Simulation summary

B2GP-PLYP-D3(BJ)//ωB97X-D3(BJ) gives the dissociation of gaseous Si(OH) into Si and OH (remark: not checked against measurements) a 0 K bond dissociation energy of 5.02 eV.

PBE0-D3(BJ)//ωB97X-D3(BJ) predicts that the gas-phase dissociation TiEtCl3 → TiCl3 + C2H5 (remark: not checked against measurements) has a 0 K bond dissociation energy of 2.04 eV.

r²SCAN-D4//ωB97X-D3(BJ) gives the gas-phase dissociation 2-C4F6 → CF3CC + CF3 (parent molecule: hexafluoro-2-butyne) (remark: not checked against measurements) a 0 K bond dissociation energy of 5.08 eV.

PBE0-D3(BJ)//ωB97X-D3(BJ) predicts that the gas-phase dissociation GeCl3(NSi2H6) → GeCl3 + NSi2H6 (remark: not checked against measurements) has a 0 K bond dissociation energy of 3.68 eV.